Calculated properties

the TiV5 (1 0 0) surface [Cmmm, #65] (d_slab = 10.8 Å) was studied in PET-OMat-S (machine-learned potential), where its surface energy σ equals 2.12 J m-2.
Within PBEsol, the PdNi3GeSi (11-20) surface [P3m1, #156] (d_slab = 4.0 Å) is found to have a surface energy σ of 1.75 J m-2.
Within PBEsol+SOC, the Fe3Co2Pd (1 1 0) surface [P4/mmm, #123] (d_slab = 3.8 Å) is found to have a surface energy σ of 2.40 J m-2.
Within r2SCAN+D4, the Cd2ZnS2Te (1 0 0) surface [Imm2, #44] (d_slab = 4.1 Å) is found to have a surface energy σ of 0.38 J m-2.
Within PBEsol, the Ca3Mg2Al (1 1 0) surface [P4/mmm, #123] (d_slab = 10.8 Å) is found to have a surface energy σ of 0.69 J m-2.
Within r²SCAN, the CoCu2Al (0 1 0) surface [C2/m, #12] (d_slab = 4.0 Å) is found to have a surface energy σ of 1.99 J m-2.
the InAl2NP2 (1 0 0) surface [Imm2, #44] (d_slab = 3.8 Å) was studied in HSE06, where its surface energy σ equals 0.69 J m-2.
Within r²SCAN, the Mg2Zr2Ti (1 1 0) surface [I4/mmm, #139] (d_slab = 4.3 Å) is found to have a surface energy σ of 1.35 J m-2.
Within GAM, the HfNbTi2C4 (0 1 0) surface [Cm, #8] (d_slab = 6.3 Å) (remark: doubtful: it includes the strain energy of another functional's geometry) is found to have a surface energy σ of 3.10 J m-2.
the La2Cu2Ga (1 0 1) surface [P4/mbm, #127] (d_slab = 7.0 Å) was studied in optB86b-vdW (remark: doubtful: it includes the strain energy of another functional's geometry), where its surface energy σ equals 1.20 J m-2.
Within SOGGA, the TiNb (1 1 0) surface [P4/mmm, #123] (d_slab = 7.2 Å) is found to have a surface energy σ of 2.31 J m-2.
the Ag2Al (1 0 0) surface [P4/nmm, #129] (d_slab = 8.6 Å) was studied in HSE06 (remark: doubtful: it includes the strain energy of another functional's geometry), where its surface energy σ equals 0.89 J m-2.
the NiAuSnSb (11-20) surface [P3m1, #156] (d_slab = 6.2 Å) was studied in LDA (remark: doubtful: it includes the strain energy of another functional's geometry), where its surface energy σ equals 1.21 J m-2.
Within r2SCAN+SOC, the (100) surface of Y2PdGe2 [P4/mbm] (10.1 Å film) is found to have a surface energy σ of 1.28 J m-2.
Within PBEsol, the AcOH (10-10) surface [R-3m, #166] (d_slab = 3.6 Å) is found to have a surface energy σ of 0.91 J m-2.
the Ba2OsH6 (1 1 1) surface [Fm-3m, #225] (d_slab = 18.4 Å) was studied in HSE06, where its surface energy σ equals 0.40 J m-2.
the Au6Ag2Ge (0 1 0) surface [Cmmm, #65] (d_slab = 14.1 Å) was studied in PBEsol, where its surface energy σ equals 1.07 J m-2.
the Zr3Au2In (1 0 1) surface [P4/mmm, #123] (d_slab = 12.0 Å) was studied in HSE06 (remark: doubtful: it includes the strain energy of another functional's geometry), where its surface energy σ equals 1.67 J m-2.
Within HSE06, the (11-20) surface of InGaTe [P3m1] (8.3 Å film) (remark: doubtful: it includes the strain energy of another functional's geometry) is found to have a surface energy σ of 0.25 J m-2.
Within mBEEF, the MoIr3 (0001) surface [P6_3/mmc, #194] (d_slab = 6.6 Å) (remark: doubtful: it includes the strain energy of another functional's geometry) is found to have a surface energy σ of 2.73 J m-2.
Within PBEsol, the Cs2CeCl6 (0001) surface [P-3m1, #164] (d_slab = 6.0 Å) is found to have a surface energy σ of 0.06 J m-2.
the ZrTi4Fe5 (1 1 0) surface [P4/mmm, #123] (d_slab = 6.3 Å) was studied in PBEsol, where its surface energy σ equals 2.64 J m-2.
Within SevenNet-0 (machine-learned potential), the Cs3AgF4 (1 0 0) surface [Immm, #71] (d_slab = 10.1 Å) is found to have a surface energy σ of 0.25 J m-2.
Within r2SCAN+SOC, the RhPd (11-20) surface [P3m1, #156] (d_slab = 8.1 Å) (remark: doubtful: it includes the strain energy of another functional's geometry) is found to have a surface energy σ of 2.09 J m-2.
When Pt (Fm-3m) is measured, the mean surface energy is 2.28 J/m² (solid at melting point). Within HSE12s, the Pt (3 1 1) surface (d_slab = 7.1 Å) (remark: doubtful: it includes the strain energy of another functional's geometry) is found to have a surface energy σ of 1.93 J m-2.
the RbLaSe2 (11-20) surface [R-3m, #166] (d_slab = 8.8 Å) was studied in HSEsol (remark: doubtful: it includes the strain energy of another functional's geometry), where its surface energy σ equals 0.57 J m-2.
The (001) surface of KNO2 [P21/c] (16.8 Å film) was studied in r²SCAN, where its surface energy σ equals 0.14 J m-2.
the CaB2C2 (1 0 0) surface [I4/mcm, #140] (d_slab = 5.3 Å) was studied in r²SCAN, where its surface energy σ equals 2.43 J m-2.
Within HSE06, the LaSnO (1 0 0) surface [P4/nmm, #129] (d_slab = 10.1 Å) (remark: doubtful: it includes the strain energy of another functional's geometry) is found to have a surface energy σ of 0.70 J m-2.
the Ti4In (0 1 0) surface [Immm, #71] (d_slab = 3.9 Å) was studied in LDA (remark: doubtful: it includes the strain energy of another functional's geometry), where its surface energy σ equals 2.01 J m-2.
the In2GeTe (1 1 0) surface [I-42d, #122] (d_slab = 9.0 Å) was studied in PBEsol, where its surface energy σ equals 0.43 J m-2.
The (010) surface of CuGe2P3 [Imm2] (11.3 Å film) was studied in r2SCAN+rVV10, where its surface energy σ equals 1.09 J m-2.